{"compound": "CrCuSe2", "space_group": "R3m", "method": "HSE06", "calculated band gap [eV]": 0.62}
{"compound": "ordered Mg0.5Zn0.5S0.75Te0.25", "space_group": "Amm2", "method": "MACE-MPA-0 (machine-learned potential)", "shear modulus (Hill average) [GPa]": 18.64, "Young's modulus (Hill average) [GPa]": 49.81, "Poisson's ratio (Hill average)": 0.336, "longitudinal speed of sound in a polycrystal [km/s]": 4.662, "transverse speed of sound in a polycrystal [km/s]": 2.315, "elastic Debye temperature [K]": 267.9}
{"compound": "ZrAuCl6", "space_group": "P-1", "system": "-3% biaxial strain in the (010) plane, other dimensions held", "method": "r2SCAN+D3(BJ)-ATM", "density of states within about 0.2 eV of the Fermi level [states/eV per atom]": 0.561, "energy relative to the unstrained cell [meV/atom]": 12.68, "mean in-plane stress, positive in tension [GPa]": -2.902}
{"compound": "Ag3AsSe4", "space_group": "P-43m", "system": "biaxially strained by -2.4% in the (111) plane, cell otherwise fixed", "method": "PET-OMAD-S (machine-learned potential)", "lowest optical phonon at the zone centre (negative if imaginary) [cm⁻¹]": -26.86}